GaN, Sb_N center, charge +2, spin 1, about C1 symmetry, nucleus: Ga with 3 N at 1.91 to 1.92 Å and 1 Sb at 2.44 Å, 2.44 Å from the atom with the most spin by HSE06 (remark: the ground state is unsure) => ⁶⁹Ga quadrupolar coupling constant C_Q 27.0 MHz, nuclear quadrupole coupling asymmetry η 0.29, atomic spin population (Voronoi partitioning) 0.019 electrons, PAW-sphere s spin population of the atom -0.004 electrons, atomic d spin population ρ_d (PAW sphere) 0.008 electrons